Computed values

[optB88-vdW//rev-vdW-DF2] the reaction Al(CH3)I2* → Al(CH3)I* + I* on Mo(111) (remark: this method puts whole depositions too far uphill): reaction energy with each species adsorbed separately = -0.54 eV
[rev-vdW-DF2//r2SCAN+rVV10] bare Ru(0001) slab, reaction RuO4 → RuO4* (between the inhibitors) at a full inhibitor layer of butylphosphonic acid (bound by BuPO3H2 → PC4H10O3* + ½ H2; 5.7 per nm²), less one molecule per cell,, 1.57 nm² surface unit cell (remark: not checked against measurements; its electronic state is in doubt; other bonds change too; the reference layer relaxed to a lower form): reaction energy before product desorption, relative to the separated reactants = -3.98 eV
[RPBE//rev-vdW-DF2] surface reaction SiH2F_ads → SiH2_ads + F_ads on tetragonal MoSi2(110) terminated by both Mo and Si atoms (remark: not checked against measurements): reaction energy with each species adsorbed separately = 0.20 eV
[RPBE//r2SCAN+rVV10] bare silicon (001) wafer surface, 2×1 reconstructed, reaction SbH3(g) → SbH2* + H* (dissociative adsorption) at neighbouring atoms of two dimers in one row (bare Si and bare Si), surface cell area 2.36 nm² (remark: not checked against measurements; a state with two lone dangling bonds may have a lower, spin-polarized form): reaction energy relative to the separated reactants = -1.67 eV
[RPBE//rev-vdW-DF2] the reaction RhH(PF3)4* → RhH(PF3)3* + PF3* on Rh(111) (remark: this method puts whole depositions too far uphill; an adsorbed state has a lower form, perhaps behind a barrier): reaction energy with each species adsorbed separately = -3.01 eV
[HSE06-D3(BJ)//r2SCAN+rVV10] a-SiO2 slab with 4.1 surface OH per nm², reaction O-H* + TaCl5 → O-TaCl4* + HCl, 1.45 nm² surface unit cell (remark: not checked against measurements; one patch of a glass that a learned potential made; the slab has a lower form): reaction energy before product desorption, relative to the separated reactants = -1.17 eV, net reaction energy with reactants and products at infinite separation = -0.94 eV, E_des of the gaseous product = 0.23 eV
[RPBE//rev-vdW-DF2] CH3OH* → CH3* + OH* on Pt(111) (remark: not checked against measurements): reaction energy with each species adsorbed separately = 0.41 eV
[r2SCAN on r2SCAN+rVV10 geometries] amorphous SiOCN with 11% H (modelled as Si40O40N18C10H14), reaction Si-C + H2O → Si-OH + H-C of one molecule with one Si-C bond, at one 1.88 Å bond picked as typical, with the attacked Si bonded to 2 O, 1 N and 1 C, and the leaving C to 4 Si at angles of 105°, 111° and 122° to the bond (remark: the same calculation in r2SCAN+rVV10 missed its lab check on reaction energies; the glass is a bond-switching model; other bonds change too): ΔEr with respect to the isolated gas molecule and the empty glass host (exothermic if < 0) = -0.08 eV
[r2SCAN+rVV10] otherwise hydrogen-terminated Si(001) 2x1 surface, reaction SiH3* → SiH* + H2(g) (elimination from an adsorbed fragment; the group's H leaves with one of its own H atoms) at the two atoms of one dimer (Ge-SiH3 and Ge-H), surface cell area 2.36 nm² (remark: not checked against measurements; other bonds change too): net reaction energy to the desorbed, separated products = 1.99 eV, energy change of reaction up to the adsorbed products = 1.94 eV, desorption energy of the gas-phase product = 0.05 eV
[rev-vdW-DF2] reaction Ta(N(CH3)2)3N* → Ta(N(CH3)2)2N* + N(CH3)2* on N-terminated ε-TaN(10-11) (remark: this method puts whole depositions too far uphill): reaction energy with each species adsorbed separately = -1.04 eV
[r2SCAN+rVV10] clean TiC(100), etch step HBr(g) → Br (on 1 Ti) + H (on 1 C) (HBr breaking its H-Br bond), surface unit cell of 1.21 nm² (remark: not checked against measurements): reaction energy from the separated reactants to the product = -1.41 eV
[RPBE//rev-vdW-DF2] the reaction SiH2OC(CF3)(CHC(CF3)(O))* → SiHOC(CF3)(CHC(CF3)(O))* + H* on Ir(111) (remark: not checked against measurements; a pose with a barely broken bond is lower): reaction energy with each species adsorbed separately = -0.82 eV
[optB88-vdW//r2SCAN+rVV10] β-Si3N4(0001) with 6.0 OH and 6.0 NH per nm², reaction N-H* + Hf(OtBu)4 → N-Hf(OtBu)3* + tBuOH (Hf(OtBu)4 = tetrakis(tert-butoxo)hafnium), 1.50 nm² cell (remark: not checked against measurements; the slab has a lower form): net reaction energy with reactants and products at infinite separation = -0.41 eV
[ωB97M-V//r2SCAN+rVV10] a-HfO2 slab with 6.7 surface OH per nm², reaction O-H* + Hf(NMe2)4 → O-Hf(NMe2)3* + HNMe2 (Hf(NMe2)4 = tetrakis(dimethylamido)hafnium) at a full inhibitor layer of butylamine (bound by BuNH2 + OH* → C4H10N* + H2O; 4.2 per nm²), 1.19 nm² surface unit cell (remark: not checked against measurements; a surface atom is drawn up, over an unknown barrier; one patch of a glass that a learned potential made): reaction energy before product desorption, relative to the separated reactants = 0.80 eV, net reaction energy with reactants and products at infinite separation = 0.95 eV
[RPBE//rev-vdW-DF2] the reaction AlBrI3* → AlBrI2* + I* on Al/Sc-terminated Al3Sc(111) (remark: this method puts whole depositions too far uphill): reaction energy with each species adsorbed separately = -0.71 eV
[r2SCAN+rVV10] bare W(110) slab, reaction Mo(MeCp)(CO)2(NO) → O* + C8H7MoNO2* (Mo(MeCp)(CO)2(NO) = dicarbonyl(methylcyclopentadienyl)(nitrosyl)molybdenum) at a full inhibitor layer of acetylacetone (enol) (bound by Hacac → C5H7O2* + ½ H2; 2.7 per nm²), 1.48 nm² surface unit cell (remark: not checked against measurements; a spectator ligand has slipped on or left its metal): reaction energy before product desorption, relative to the separated reactants = -1.70 eV
[r2SCAN+rVV10//rev-vdW-DF2] dissociation of Mo(HBr)(NH2)* into Mo(NH2)* and HBr* on Mo/N-terminated β-Mo2N(001) (remark: this method puts whole depositions too far uphill): reaction energy with each species adsorbed separately = 0.04 eV
[optB88-vdW//rev-vdW-DF2] reaction cyclo[CCCHCHCH]* → CCHCHCHC* on Ru/Si-terminated CsCl-type RuSi(110) (remark: not checked against measurements): reaction energy with each species adsorbed separately = -0.06 eV
[rev-vdW-DF2] the reaction Nb(CH3)Cl2* → NbCl2* + CH3* on Si-terminated NbSi2(10-12) (remark: this method puts whole depositions too far uphill; the surface itself rearranges): reaction energy with each species adsorbed separately = -0.48 eV
[PBE0-D3(BJ) on r2SCAN+rVV10 geometries] ZrSiO4 in non-crystalline form, reaction Zr-O + H2O → Zr-OH + H-O of one molecule with one Zr-O bond, average of 3 typical bonds (remark: the same calculation in r2SCAN+rVV10 missed its lab check on reaction energies; a learned potential made the glass; the search is unsure in glasses with a metal; at some sites the attacked bond doesn't fully break; at some sites it includes a lasting rearrangement of the glass): ΔEr with respect to the isolated gas molecule and the empty glass host (exothermic if < 0) = 0.66 eV
[r2SCAN+rVV10] Ge(100) 2×1 with both atoms of every dimer bearing one Cl, etch step (*Ge)2(*GeCl)GeCl + Cl(g) → (*Ge)(*GeCl)GeCl2 + *Ge• (Cl• breaking the Ge-Ge back bond), surface unit cell of 1.28 nm² (remark: not checked against measurements; its electronic state is in doubt; without the halogen atom's spin-orbit coupling): best-site reaction energy, ΔEr, with the separated reactants as the zero of energy = -1.49 eV
[rev-vdW-DF2] elementary step SiCl3OCH(CH2N(CH3)2)(CH3)* → SiCl2OCH(CH2N(CH3)2)(CH3)* + Cl* on the nickel-terminated (100) surface of δ-Ni2Si (lattice parameters b < a < c) (remark: not checked against measurements): reaction energy with each species adsorbed separately = -1.41 eV
[optB88-vdW//r2SCAN+rVV10] a-Al2O3 slab with 7.2 surface OH per nm², reaction O-[C4H12NSi]* + AlMe3 → O-AlMe2* + [C4H12NSi]Me (AlMe3 = trimethylaluminium) at a full inhibitor layer of bis(dimethylamino)dimethylsilane (bound by SiMe2(NMe2)2 + H* → SiC4H12N* + C2H7N; 1.8 per nm²), 1.11 nm² surface unit cell (remark: not checked against measurements; one patch of a glass that a learned potential made; the slab has a lower form): reaction energy before product desorption, relative to the separated reactants = -0.72 eV, net reaction energy with reactants and products at infinite separation = 0.06 eV
[HSE06-D3(BJ)//r2SCAN+rVV10] AlN(0001), with NH2 on three in four of the top Al atoms and NH3 on the rest, reaction N-H* + MoO2Br2 → N-MoO2Br* + HBr, 1.00 nm² cell (remark: not checked against measurements; the adsorbed by-product has given its proton to another atom; the polar slab has an unscreened field): reaction energy before product desorption, relative to the separated reactants = -0.70 eV, E_des of the gaseous product = 0.77 eV